Crystal, Symmetry, Case, Method, Result, measured
zinc indium sulfide (Zn2In2S5), "R3m, rhombohedral", -, PBEsol, theoretical direct band gap 0.15 eV, "band gap = 2.5 eV (IIIa, 300 K, direct, E perpendicular to c, reflection)"
defect chalcopyrite cadmium gallium sulfide, "I-4, tetragonal", -, r2SCAN, lattice constant a 5.600 Å; c lattice constant 10.198 Å, "a = 5.577, c = 10.08 Å (defect chalcopyrite, 298 K)"
UB4, P4/mbm, -, HSE06+D3, lattice constant a 6.990 Å; c lattice constant 3.950 Å, "a = 7.08, c = 3.978 Å (ThB4 type, X-ray diffraction)"
Mn3O4, I41/amd, on the r2SCAN+U structure, G₀W₀@r2SCAN+U, theoretical bandgap 2.59 eV, -